First-principles data

HSE06 predicts that Ba2ScO3F (I4mm) has a computed minimum direct band gap of 5.25 eV. r²SCAN gives CaFe2Co2B4 (P-4) (NSP calculation) a modulus of rigidity (G) of 140 GPa and a Young's modulus E of 347 GPa. HSEsol predicts that BCTSe (Ama2) has a computed Eg of 1.62 eV. When it is measured, the band gap is 1.72 eV (orthorhombic). GGA-PBEsol predicts that Hf3Os3BeSi2 (P-62m) (compare: mixture) has a V0 (PBEsol) of 14.66 Å³ per atom and a PBEsol formation energy of -0.819 eV per atom. GGA-PBE gives NdAlSi (I4_1md) an E_f of -0.67 eV per atom. r2SCAN+rVV10 gives TiCl2F2 (C2/m) a volume of 19.6 Å³ per atom. r²SCAN predicts that Yb3BiN (Pm-3m) has an E_f of -1.22 eV per atom. rev-vdW-DF2 predicts that CsLiTl2Cl6 (F-43m) has a volume of 27.2 Å³ per atom.